DFT results

formula  symmetry  system  method  remark  result
Ga2Al3N5  R3m  neutral N vacancy (site 3 of 5), 40-atom cell  r2SCAN  doubtful  total magnetic moment per cell 0.125 Bohr magnetons; maximum site-projected spin moment 0.008 Bohr magnetons
Cd4TeS2Se  Cm, #8  -  WC  doubtful: the gap is so narrow that the bands may be inverted  effective mass of electrons 0.06 mₑ